Within PBE0-D3(BJ)//ωB97X-D3(BJ), the gas-phase electron-impact dissociative ionization e + CF$_3$CF=CH$_2$ → CH$_2$CFCF$_2$⁺ + F + 2e (parent molecule: 2,3,3,3-tetrafluoropropene) is found to have a thermochemical threshold E$_{th}$(0 K) of 12.89 eV.

Within ωB97M-V//ωB97X-D3(BJ), the electron-impact fragmentation of ScBr$_2$(NH$_2$) gas into the cation ScBr(NH$_2$)⁺ and the atomic anion Br⁻ (remark: not checked against measurements) is found to have a thermochemical threshold E$_{th}$(0 K) of 7.75 eV.

Within ωB97M-V//ωB97X-D3(BJ), the gas-phase dissociative electron attachment e⁻ + MgCl(NEt2) → Mg(NEt2)⁻ + Cl (remark: not checked against measurements) is found to have a thermochemical threshold E$_{th}$(0 K) of 3.90 eV.

Within PBE0-D3(BJ)//ωB97X-D3(BJ), the gas-phase dissociative ionization e⁻ + AlMe(OiPr) → Al(OiPr) + CH3⁺ + 2 e⁻ (remark: not checked against measurements) is found to have a thermochemical threshold E$_{th}$(0 K) of 11.45 eV.

Within r2SCAN-D4//ωB97X-D3(BJ), the reaction MnCl(CO)$_4$(g) + e⁻ → MnCl(CO)$_3$⁻(g) + CO⁺(g) + e⁻ (remark: not checked against measurements; the double hybrid and the other functionals disagree) is found to have a thermochemical threshold E$_{th}$(0 K) of 12.66 eV.

Within ωB97M-V//ωB97X-D3(BJ), the gas-phase dissociative electron attachment e⁻ + acnac → CH3NCCHC(O)CH3 + CH3⁻ (parent molecule: the neutral radical of the 4-methylamino-3-penten-2-onato ligand) (remark: not checked against measurements) is found to have a thermochemical threshold E$_{th}$(0 K) of 1.56 eV.

Within r2SCAN-D4//ωB97X-D3(BJ), the gas-phase dissociative electron attachment e⁻ + HfCl2(NMe2) → HfCl2⁻ + NMe2 (remark: not checked against measurements) is found to have a thermochemical threshold E$_{th}$(0 K) of 2.92 eV.

Within PBE0-D3(BJ)//ωB97X-D3(BJ), dissociative electron attachment to gas-phase In(O$_2$CH)$_3$ producing In(O$_2$CH)$_2$⁻ and O$_2$CH (remark: not checked against measurements) is found to have a thermochemical threshold E$_{th}$(0 K) of 1.12 eV.

Within ωB97M-V//ωB97X-D3(BJ), the gas-phase dissociative ionization e⁻ + GaMe(NH3) → GaMe + NH3⁺ + 2 e⁻ (remark: not checked against measurements) is found to have a thermochemical threshold E$_{th}$(0 K) of 10.41 eV.

the reaction SnF$_4$(C$_2$H$_4$)(g) + e⁻ → SnF$_4$⁻(g) + C$_2$H$_4$⁺(g) + e⁻ was studied in B2GP-PLYP-D3(BJ)//ωB97X-D3(BJ) (remark: not checked against measurements), where its thermochemical threshold E$_{th}$(0 K) equals 8.17 eV.

Within r2SCAN-D4//ωB97X-D3(BJ), the electron-impact fragmentation of WSF$_2$ gas into the cation WSF⁺ and the atomic anion F⁻ (remark: not checked against measurements) is found to have a thermochemical threshold E$_{th}$(0 K) of 11.23 eV.

the dissociative attachment of a free electron to ReO$_3$(OH) (gas phase, products ReO$_2$(OH)⁻ and O) was studied in CCSD(T)//ωB97X-D3(BJ) (remark: not checked against measurements; a large triples correction), where its thermochemical threshold E$_{th}$(0 K) equals 4.05 eV.

Within r2SCAN-D4//ωB97X-D3(BJ), the gas-phase dissociative ionization e⁻ + AlMe2(vinyl) → AlMe(vinyl)⁺ + CH3 + 2 e⁻ (remark: not checked against measurements) is found to have a thermochemical threshold E$_{th}$(0 K) of 9.60 eV.

Within PBE0-D3(BJ)//ωB97X-D3(BJ), the fragmentation of gaseous TiO(OH)$_2$ into TiO(OH) and OH⁻ upon electron capture (remark: not checked against measurements) is found to have a thermochemical threshold E$_{th}$(0 K) of 3.56 eV.

Within CCSD(T)//ωB97X-D3(BJ), the gas-phase dissociative electron attachment e⁻ + Se(NHMe)2 → Se(NHMe)⁻ + NHMe (remark: not checked against measurements) is found to have a thermochemical threshold E$_{th}$(0 K) of 0.74 eV.

the gas-phase dissociative ionization e⁻ + B(vinyl)Cl2 → BCl2⁺ + C2H3 + 2 e⁻ was studied in CCSD(T)//ωB97X-D3(BJ) (remark: not checked against measurements), where its thermochemical threshold E$_{th}$(0 K) equals 12.31 eV.

Within ωB97M-V//ωB97X-D3(BJ), the gas-phase ion-pair formation e⁻ + Mo(iPr)Cl5 → MoCl5⁻ + iPr⁺ + e⁻ (remark: not checked against measurements; far from the other functionals) is found to have a thermochemical threshold E$_{th}$(0 K) of 3.30 eV.

Within B2GP-PLYP-D3(BJ)//ωB97X-D3(BJ), the gas-phase dissociative ionization e⁻ + InBr3(NCMe) → InBr2(NCMe)⁺ + Br + 2 e⁻ (NCMe: acetonitrile) (remark: not checked against measurements) is found to have a thermochemical threshold E$_{th}$(0 K) of 9.92 eV.

Within PBE0-D3(BJ)//ωB97X-D3(BJ), dissociative electron attachment to gas-phase (NbCl$_5$)2 yielding NbCl$_5$⁻ and NbCl$_5$ (remark: not checked against measurements) is found to have a thermochemical threshold E$_{th}$(0 K) of -2.58 eV.

dissociative attachment of a free electron to an isolated FeF molecule producing Fe and F⁻ was studied in r2SCAN-D4//ωB97X-D3(BJ) (remark: not checked against measurements; a ground state's spin is unsure), where its thermochemical threshold E$_{th}$(0 K) equals 1.77 eV.

the gas-phase ion-pair formation e⁻ + SnH3(SiMe3) → SnH3⁻ + SiMe3⁺ + e⁻ was studied in PBE0-D3(BJ)//ωB97X-D3(BJ) (remark: not checked against measurements), where its thermochemical threshold E$_{th}$(0 K) equals 7.29 eV.

the gas-phase dissociative electron attachment e⁻ + SnMeEt → SnMe + C2H5⁻ was studied in B2GP-PLYP-D3(BJ)//ωB97X-D3(BJ) (remark: not checked against measurements), where its thermochemical threshold E$_{th}$(0 K) equals 2.49 eV.

Within CCSD(T)//ωB97X-D3(BJ), the ionizing collision of an electron with a free In(O)H molecule producing InO + H⁺ + 2e (remark: not checked against measurements) is found to have a thermochemical threshold E$_{th}$(0 K) of 16.19 eV.

Within r2SCAN-D4//ωB97X-D3(BJ), the gas-phase dissociative electron attachment e⁻ + Si(NMe2)2(NEtMe) → Si(NMe2)2 + NEtMe⁻ (remark: not checked against measurements) is found to have a thermochemical threshold E$_{th}$(0 K) of 1.50 eV.